First-principles data

When a phosphorus atom occupying a silicon lattice site (site 4 of 4) in triclinic ordered Si0.5Sn0.5 [P1, no. 1] (on 1 of 16 sublattice sites) is calculated with rVV10 (remark: doubtful), the DOS within ~0.4 eV of EF is 0.163 states/eV per atom. When baddeleyite TiO2 (0 1 0) (thickness t = 9.7 Å) is calculated with GGA-PBEsol, the nearest-neighbor distance averaged over all atoms is 1.881 Å, the separation of the film's two opposite outermost atomic planes is 8.687 Å and the smallest interatomic separation is 1.769 Å. We ran HSE on rhombohedral Al1 Bi1 Ga1 O6 Y1 [R3, no. 146] and found that its calculated E_gap is 4.2 eV. We ran AM05 on rutile GeO2 (1 1 0) (thickness t = 12.5 Å) (remark: doubtful: it includes the strain energy of another functional's geometry) and found that its E_surf is 0.9 J/m². We ran GGA-PBEsol on a neutral vacant zinc site in rhombohedral ordered Cd0.5Zn0.5SnO3 [R3, no. 146] (40-atom simulation cell, with respect to the elemental phases) and found that its energy of formation is 6.2 eV. When tetragonal Si1 V1 Zr1 (1 0 0) [P4/nmm, no. 129] (thickness t = 9.2 Å) is calculated with LDA (remark: doubtful: it includes the strain energy of another functional's geometry), the E_surf is 2.8 J/m². When a two-dimensional (2D) nanosheet of trigonal As1 Br1 Pt1 [P3m1, no. 156] (3-layer) is calculated with PBE+D3(BJ), the nearest-neighbor distance averaged over all atoms is 2.548 Å, the vertical height h between the lowest and highest atoms is 14.95 Å and the mean interlayer spacing ⟨d⟩ is 5.951 Å. We ran GGA-PBE on rock-salt ScN (0 0 1) (thickness t = 6.8 Å) and found that its calculated E_gap is 0.2 eV. As measured, bulk ScN (Fm-3m) has a band gap of 0.9 eV. When a sheet of CuC2N2S2 [P-1] (2 layers) is calculated with HSE (remark: not the ground state), the maximum site-projected spin moment is 0.624 μ_B. When AlGaP2 [P-4m2] is calculated with r²SCAN, the volume is 20 A^3/atom. We ran r²SCAN+D3(BJ) on a neutral selenium antisite on the tellurium site (5-fold site) in orthorhombic ordered Y2Se0.5S0.5Te2 [Imm2, no. 44] (30-atom simulation cell, with respect to the elemental phases) (remark: doubtful: it includes the strain energy of another functional's geometry) and found that its energy of formation is -0.5 eV. We ran WC on Ge2Sc2Te5 [P-3m1] and found that its calculated largest energy gap near the Fermi level is 0.737 eV and its calculated E_LUMO − E_HOMO is 0.737 eV.